Calculated properties

| Compound | System | Method | E_surf [J/m^2] |
|---|---|---|---|
| perite PbBiO₂Cl(110) | t_film = 15.3 Å | r²SCAN | 0.43 |